DFT results

| Compound | Case | Functional | Remark | Result |
|---|---|---|---|---|
| free-standing ZrO$_{2}$ slab (parent phase: monoclinic P21/c, orientation: ($\bar{1}$01), cation layers: 3) | unpassivated | PBEsol on r2SCAN+rVV10 geometries | not checked against measurements; the film left that phase as it relaxed, and what it became depends on the search | slab energy in excess of the bulk crystal divided by the total area of both surfaces 1.187 J/m²; E − E(bulk monoclinic P21/c) 873.5 meV per cation; size of the vacuum-level shift from one face to the other 0.00 eV |
| freestanding (001)-oriented HfO$_{2}$ thin film 7 cation layers thick, cut from the ferroelectric orthorhombic Pca2_1 phase | polar axis along c, clean surfaces, labeled by the as-cut polarization | r2SCAN+rVV10 | not checked against measurements; the film left that phase as it relaxed, and what it became depends on the search | slab energy in excess of the bulk crystal divided by the total area of both surfaces 2.008 J/m²; E − E(bulk monoclinic P21/c) 513.8 meV per cation; electron potential energy in vacuum outside the positive polar surface minus that outside the negative one -0.06 eV |
| freestanding Hf$_{0.5}$Zr$_{0.5}$O$_{2}$ membrane with (101) faces and 3 cation layers, derived from the centrosymmetric Pbcn polymorph | clean slab, Hf and Zr on alternating planes, indexed to a 4.9 × 5.7 × 5.2 Å bulk cell | PBEsol on r2SCAN+rVV10 geometries | not checked against measurements; the film left that phase as it relaxed, and what it became depends on the search | slab energy in excess of the bulk crystal divided by the total area of both surfaces 1.196 J/m²; E − E(bulk monoclinic P21/c) 1163.8 meV per cation; size of the vacuum-level shift from one face to the other 0.06 eV |